pristine Cu(100), reaction BuSH → SH* + C4H9* (BuSH = butanethiol), 1.01 nm² cell by r2SCAN+rVV10 (remark: not checked against measurements) -> E(adsorbed products) − E(separated reactants), with the surface annealed -1.84 eV
cleavage of hydrogen from surface-bound CH3CH(CH3)NCHCH, with CH3C(CH3)NCHCH and H both staying adsorbed, on NiSi2(111) terminated by silicon by RPBE//rev-vdW-DF2 (remark: not checked against measurements) -> energy of reaction with all species adsorbed separately 1.24 eV
splitting of surface-bound MoNF into surface-bound MoF and one nitrogen adatom on the (001) face of beta-Mo2N terminated by molybdenum and nitrogen by optB88-vdW//rev-vdW-DF2 (remark: this method puts whole depositions too far uphill) -> energy of reaction with all species adsorbed separately 0.27 eV
bare C54-TiSi2(001), reaction MoO2Cl2 → MoOCl* + O* + Cl* (in which further bonds part too), 1.57 nm² cell by RPBE//r2SCAN+rVV10 (remark: not checked against measurements; other bonds change too; the slab has a lower form) -> E(adsorbed products) − E(separated reactants), with the surface annealed -4.02 eV
cleavage of hydrogen from surface-bound CH2C, with CHC and H both staying adsorbed, on RuAl(100) terminated by aluminum by optB88-vdW//rev-vdW-DF2 (remark: not checked against measurements) -> energy of reaction with all species adsorbed separately 0.09 eV
H elimination from cyclo[CH2CH2CHCHCH]* to give CpH* and H* over Si-terminated Mo3Si(110) by RPBE//rev-vdW-DF2 (remark: not checked against measurements) -> energy of reaction with all species adsorbed separately 0.61 eV
MoOF4(ads) → MoF4(ads) + O(ads) on Mo(110) at an O precoverage of 8.0 nm⁻², 1.12 nm² cell by optB88-vdW//rev-vdW-DF2 (remark: this method puts whole depositions too far uphill; the layer rearranges into a higher form than its reference, and a lower one may exist) -> energy of reaction with all species adsorbed separately -0.67 eV
surface reaction RhF2(ads) + H(ads) → RhF(ads) + HF(ads) on Rh(111) by rev-vdW-DF2 (remark: this method puts whole depositions too far uphill) -> energy of reaction with all species adsorbed separately 0.43 eV
decomposition of adsorbed Ti(CH3CH(CH2)CH3)Br3 into adsorbed TiBr3 and adsorbed CH3CH(CH2)CH3 on the Al-terminated (110) surface of Al3Ti by rev-vdW-DF2 (remark: this method puts whole depositions too far uphill; the program warned about an electronic state) -> energy of reaction with all species adsorbed separately 0.15 eV
Si0.5Ge0.5(100)-2×1 capped with one Cl per dimer atom, etch step (*Si)SiCl3 + HCl(g) → *SiH + SiCl4(g) (HCl breaking the last Si-Si back bond; once the site has reacted with 2 Cl2), 1.22 nm² cell by rev-vdW-DF2//r2SCAN+rVV10 (remark: not checked against measurements; includes the strain of a crowded layer; one random arrangement of the alloy; other bonds change too) -> energy change of reaction, separated reactants to products after desorption -2.56 eV, ΔE from separated reactants to adsorbed products, prior to desorption -2.84 eV, E_des(product) 0.28 eV
amorphous MoO3 with 4.1 OH/nm² (model of the native oxide on Mo), reaction MoCl5 → MoCl4* + Cl* at a full inhibitor layer of aniline (bound by aniline + OH* → C6H6N* + H2O; 2.7 per nm²), 1.46 nm² cell by rev-vdW-DF2//r2SCAN+rVV10 (remark: not checked against measurements; one patch of a glass that a learned potential made) -> ΔE_rxn (separated reactants → adsorbed products) -0.83 eV
reaction Si2H6* → 2 SiH3* on Si-terminated ZrSi2(021) (axes c < a < b) by r2SCAN+rVV10//rev-vdW-DF2 (remark: not checked against measurements; a pose with a barely broken bond is lower) -> energy of reaction with all species adsorbed separately -2.07 eV
reaction Ru(acac)2* + O* → Ru(acac)* + CH3C(O)2CHC(CH3)O* on Ru(0001), acac: acetylacetonate by rev-vdW-DF2 (remark: this method puts whole depositions too far uphill) -> energy of reaction with all species adsorbed separately 1.38 eV
a-Si3N4 with 4.3 NH2/nm² and 4.3 NH/nm², reaction phenol → OPh* + H* (by O-H scission, opening one of the surface's Si-N bonds), 1.16 nm² cell by optB88-vdW//r2SCAN+rVV10 (remark: not checked against measurements; its edge-sharing tetrahedra may be unusually reactive; one patch of a glass that a learned potential made; the slab has a lower form) -> ΔE_rxn (separated reactants → adsorbed products) -1.52 eV
non-crystalline HfO2 with 6.7 surface OH groups per square nanometer, reaction MeSH → SMe* + H* (by S-H scission; MeSH = methanethiol), 1.19 nm² cell by rev-vdW-DF2//r2SCAN+rVV10 (remark: not checked against measurements; one patch of a glass that a learned potential made; other bonds change too) -> E(adsorbed products) − E(separated reactants), with the surface annealed -0.55 eV
Cl loss from SiH3Cl* to give SiH3* and Cl* on the Si-terminated (210) facet of TiSi (axis convention b < c < a) by RPBE//rev-vdW-DF2 (remark: not checked against measurements) -> energy of reaction with all species adsorbed separately -0.29 eV
N2H4* → 2 NH2* on F-precovered Ir(111) (13.6 F/nm²), 1.03 nm² cell by r2SCAN+rVV10//rev-vdW-DF2 (remark: not checked against measurements) -> energy of reaction with all species adsorbed separately 0.20 eV
Nb(CH3)(ads) + H(ads) → Nb(ads) + CH4(ads) on Si-terminated NbSi2(10-12) by optB88-vdW//rev-vdW-DF2 (remark: this method puts whole depositions too far uphill; the surface itself rearranges) -> energy of reaction with all species adsorbed separately 0.25 eV
F-doped silicon oxide (SiOF) with 7 at.% F (amorphous Si36F8O68 model), reaction Si-O + HF → Si-F + H-O of one molecule with one Si-O bond, at one 1.62 Å bond picked for a low transition state, with the attacked Si bonded to 1 F and 3 O, and the leaving O to 2 Si at an angle of 122° to the bond by PBE0-D3(BJ) on r2SCAN+rVV10 geometries (remark: the same calculation in r2SCAN+rVV10 missed its lab check on reaction energies; the glass is a bond-switching model; the attacked bond doesn't fully break) -> energy of reaction from the separated gas molecule and glass, negative when energetically favored -0.04 eV
pristine W(110), reaction HfCp(NMe2)3 → C11H22HfN3* + H* (by C-H scission; HfCp(NMe2)3 = (cyclopentadienyl)tris(dimethylamido)hafnium) at a full inhibitor layer of acetylacetone (enol) (bound by Hacac → C5H7O2* + ½ H2; 2.7 per nm²), 1.48 nm² cell by rev-vdW-DF2//r2SCAN+rVV10 (remark: not checked against measurements; a product has no bond to the surface, and might desorb) -> ΔE_rxn (separated reactants → adsorbed products) 0.52 eV
amorphous SiO2 with 4.1 OH per nm², reaction APTES → SiC9H23NO3(H)* (in which the surface's O-H bond parts, with what it took from the surface in brackets; APTES = (3-aminopropyl)triethoxysilane), 1.45 nm² cell by HSE06-D3(BJ)//r2SCAN+rVV10 (remark: not checked against measurements; one patch of a glass that a learned potential made; the slab has a lower form) -> ΔE_rxn (separated reactants → adsorbed products) -2.03 eV
loss of one H atom from adsorbed CH2CHN to the Al/Ni-terminated NiAl(110) surface, leaving CHCHN* and H* by r2SCAN+rVV10//rev-vdW-DF2 (remark: not checked against measurements) -> energy of reaction with all species adsorbed separately 0.07 eV
H-terminated Si(001)-(2×1) except at the reaction site, reaction BH3(g) → BH2* + H* (dissociative adsorption) at neighbouring atoms of two dimers in one row (bare Si and bare Si), 2.36 nm² cell by RPBE//r2SCAN+rVV10 (remark: not checked against measurements) -> reaction energy from separated reactants to product -1.95 eV
organosilicate glass (SiCOH) with 25% of the bridging O atoms replaced by CH2 (Si32C16O48H32 supercell), reaction Si-O + H2 → Si-H + H-O of one molecule with one Si-O bond, at one 1.63 Å bond picked as typical, with the attacked Si bonded to 4 O, and the leaving O to 2 Si at an angle of 128° to the bond by r2SCAN+rVV10 (remark: this method missed its lab check on reaction energies; the glass is a bond-switching model) -> energy of reaction from the separated gas molecule and glass, negative when energetically favored 1.88 eV
non-crystalline Al2O3 with 7.2 surface OH groups per square nanometer, reaction C4H10O3P* + H2O → BuPO3H2 + OH* at a full inhibitor layer of butylphosphonic acid (bound by BuPO3H2 + OH* → PC4H10O3* + H2O; 5.4 per nm²), 1.11 nm² cell by HSE06-D3(BJ)//r2SCAN+rVV10 (remark: r2SCAN+rVV10 missed its lab check on layers' densities and losses; one patch of a glass that a learned potential made; other bonds change too; the reference surface relaxed to a lower form; the slab has a lower form) -> ΔE_r for non-interacting reactants going to non-interacting products 1.52 eV
reaction Ru(chd)(CO)* → Ru(CO)* + chd* on Ru/Si-terminated CsCl-type RuSi(110), chd: 1,3-cyclohexadiene by r2SCAN+rVV10//rev-vdW-DF2 (remark: this method puts whole depositions too far uphill) -> energy of reaction with all species adsorbed separately 0.99 eV
Al2SiO5 (amorphous), reaction Si-O + NH3 → Si-NH2 + H-O of one molecule with one Si-O bond, at one 1.6 Å bond picked for a low product, with the attacked Si bonded to 4 O, and the leaving O to 1 Si and 1 Al at an angle of 156° to the bond by r2SCAN+rVV10 (remark: this method missed its lab check on reaction energies; a learned potential made the glass; other bonds change too; the search is unsure in glasses with a metal) -> energy of reaction from the separated gas molecule and glass, negative when energetically favored -0.58 eV
SiCl2N(CH3)2_ad → SiClN(CH3)2_ad + Cl_ad on PtSi (011) (Si-terminated, axes b < a < c) by optB88-vdW//rev-vdW-DF2 (remark: not checked against measurements) -> energy of reaction with all species adsorbed separately -0.32 eV
reaction (Cp)* → cyclo[CCHCHCHCH]* + H* on Si-terminated tetragonal MoSi2(112) by r2SCAN+rVV10//rev-vdW-DF2 (remark: not checked against measurements; the surface itself rearranges) -> energy of reaction with all species adsorbed separately -0.15 eV
the reaction CO* → C* + O* on Al/Ir-terminated IrAl(110) by r2SCAN+rVV10//rev-vdW-DF2 (remark: not checked against measurements) -> energy of reaction with all species adsorbed separately 1.54 eV
reaction Rh(C2H4)2(Cp)* → Rh(cyclo[CCHCHCHCH])(C2H4)2* + H* on Al/Rh-terminated RhAl(110) by r2SCAN+rVV10//rev-vdW-DF2 (remark: this method puts whole depositions too far uphill) -> energy of reaction with all species adsorbed separately -1.25 eV
reaction Hf(N(CH3)2)(NH)* → Hf(NH)* + N(CH3)2* on Hf/N-terminated HfN(100) by RPBE//rev-vdW-DF2 (remark: this method puts whole depositions too far uphill; the program warned about an electronic state) -> energy of reaction with all species adsorbed separately 0.83 eV